Simulation summary

thortveitite (scandium pyrosilicate), for T = 600 K by DFT (r2SCAN) -> wavenumber below which vibrational modes carry 50% of the heat current 94 1/cm, wavenumber below which vibrational modes carry 90% of the heat current 403 1/cm